Calculated properties

SnGe4S2Se3 in R3m, (11-20) surface, 7.8 Å film by LDA (remark: doubtful: the cells may differ in a second way, such as a distortion that only some of them made, so their differences needn't come from the stated change) → IP 5.03 eV
(110) Ti₂Pt₂GaSb surface in I-42d, film thickness 10.7 Å by LAK → IP 4.23 eV
(010) LuO₂ surface in C2/m, film thickness 5.3 Å by HSE → IP 4.76 eV
Hf3Ti2S2Se8 in C2/m, sheet, 2 layers by mBEEF → IP 6.00 eV
(110) NiTaO₄ surface in I4₁md, film thickness 9.3 Å by HSE → IP 8.82 eV
CaGe₂P₂ in R-3m, two-dimensional (2D) nanosheet, layer number N = 1 by HSE → IP 5.06 eV
(001) NaAsS₂ surface in C2/c, film thickness 11.0 Å by vdW-DF2 → IP 5.50 eV
ZrF₄, two-dimensional (2D) nanosheet by r²SCAN → IP 10.39 eV
ordered Sc₀.₂In₀.₈N, (100)-oriented film, thickness ≈ 7 Å, indexed as {310} in the underlying cubic cell, Ga substituted for the outermost In by HSE → IP 5.45 eV
MgCd₂Cl₆ in C2/m, two-dimensional (2D) nanosheet, 3-layer stack by TASK → IP 8.54 eV
Cu2HgSiSSe3 in Cm, (010) surface, 4.0 Å film by LDA → IP 5.55 eV
(0001) CaO surface in P6₃/mmc, film thickness 9.5 Å by HSE → IP 5.28 eV